Computed values

In-Ga-Zn oxide (amorphous, 2:1:1 metal atomic ratio), O atom (bonded to 1 In, 1 Ga and 1 Zn at 1.84 to 2.10 Å), defect-free quenched configuration #2 | LAK on r2SCAN geometries (remark: such values missed their lab check; a learned potential made the glass) | ¹⁷O NMR quadrupolar coupling parameter C_Q: 4.28 MHz
a free-standing (100) film of 6 cation layers cut from polar orthorhombic (Pca21) Hf0.5Zr0.5O2, polar axis c, Hf and Zr in alternate planes, 1×2 cell, bare, doped with 1 Si for Hf per 51 Å² cell, dopants in the second cation layer at the face with the lower vacuum level before doping | LDA on r2SCAN+rVV10 geometries (remark: not checked against measurements; the doped film is only metastable) | energy of solution of silicon from α-cristobalite, releasing monoclinic HfO₂: 0.272 eV per Si | ΔE_vac(doped) − ΔE_vac(undoped), both taken as the originally higher-E_vac face minus the originally lower one: -0.06 eV
Zr adatom on bare TiN(100) | rev-vdW-DF2 (remark: the same calculation in r2SCAN+rVV10 missed its lab check on barriers; the program warned about an electronic state) | E_a for hopping along the fast-diffusion direction: 0.179 eV
W single atom on freestanding graphene with a V_6 hole (one C6 ring removed) edged by 6 substitutional O atoms, adatom at its binding site | r2SCAN+rVV10 (remark: this method missed its lab check) | d_⊥ from the sheet mid-plane: 2.17 Å
zinc-blende BP (space group F-43m), Zr on B's site, charge +1, Zr relaxed off the site, no free-carrier scattering | HSE06 (partly with r2SCAN force constants) + T-matrix and Boltzmann transport (remark: the same calculation in r2SCAN missed its lab check on dopants that give free carriers; from a small supercell, whose images affect the defect strongly) | lattice thermal conductivity at 300 K for a defect concentration of 1 × 10¹⁷ cm⁻³: 527 W m-1 K-1 | k_L (300 K, defect conc. 1e18 cm⁻³): 477 W m-1 K-1 | κ_ph (T = 300 K, n_def = 1 × 10¹⁹ cm⁻³): 323 W m-1 K-1 | κ_ph (T = 300 K, N_def = 1 × 10²⁰ cm⁻³): 130 W m-1 K-1
a-SiO₂ slab with 4.1 surface OH per nm², reaction O-[C4H12NSi]* + AlMe2(OiPr) → O-AlMe(OiPr)* + [C4H12NSi]Me (AlMe2(OiPr) = isopropoxodimethylaluminium) at a full inhibitor layer of bis(dimethylamino)dimethylsilane (bound by SiMe2(NMe2)2 + H* → SiC4H12N* + C2H7N; 2.1 per nm²), lateral cell area: 1.45 nm² | rev-vdW-DF2//r2SCAN+rVV10 (remark: not checked against measurements; one patch of a glass that a learned potential made; the slab has a lower form) | apparent barrier (transition state vs. separated reactants): 0.77 eV | surface reaction barrier starting from the adsorbed state: 2.01 eV | reaction energy before product desorption, relative to the separated reactants: -1.32 eV | reaction energy from the separated reactants to the separated products: -0.26 eV
clean, fully strained Si₀.₅Ge₀.₅(001)-2×1, lattice-matched in plane to Si (strain −2.0%), reaction SiH2Cl2(g) → SiHCl2* + H* (dissociative adsorption) at the two atoms of one dimer (bare Si and bare Si), 2.36 nm² slab cell | r2SCAN+rVV10 (remark: one random arrangement of the alloy) | d(Si-Si) of the new bond, product: 2.32 Å | length of the newly formed H-Si bond in the product: 1.49 Å
MoOBr₃(ads) → MoBr₃(ads) + O(ads) on the Mo(321) surface | RPBE//rev-vdW-DF2 (remark: this method puts whole depositions too far uphill) | ΔE_r (each adsorbed species calculated separately): 0.45 eV
otherwise H-terminated Si(001)-2×1, band of the Si-Ge stretch of GeH3 bonded to Si (mixed with the motion of the slab's own bonds; 2 modes per cell) at the reacting site after the step Ge2H6(g) → GeH3* + GeH3* (at the two atoms of one dimer (bare Si and bare Si)), lateral cell size 2.4 nm² | rev-vdW-DF2 (remark: the product may have lower forms) | ⟨d⟩ of the stretching bonds: 2.390 Å
Ir3Ta (space group Pm-3m), antiphase boundary on (001), with a shift of 1/2[110] | RPBE on r2SCAN geometries (remark: the same calculation in r2SCAN missed its lab check) | planar fault energy: 596 mJ/m²
4H-silicon carbide, interstitial Fe atom (Feᵢ), 4H polytype, charge -1, spin 1/2, about C1 symmetry, nucleus: C with 4 Si at 1.80 to 2.03 Å and 1 Fe at 1.98 Å, 1.98 Å from the atom with the most spin | hybrid DFT (HSE06) | A(¹³C) principal value (smallest in magnitude): 3.67 MHz | intermediate-magnitude principal value of the ¹³C hyperfine tensor: -6.80 MHz | principal ¹³C hyperfine coupling constant of largest magnitude: -11.5 MHz | core-polarization correction to the ¹³C Fermi-contact hyperfine coupling: -6.02 MHz
gaseous InMe2(NMe3), name: dimethyl(trimethylamine)indium | binary-encounter-Bethe (BEB) theory on Hartree-Fock orbitals with an ωB97M-V threshold (remark: not checked against measurements) | maximum of the total ionization cross section σ_ion(E) for electron collisions: 20.9 Å² | electron energy at the ionization cross section maximum: 74 eV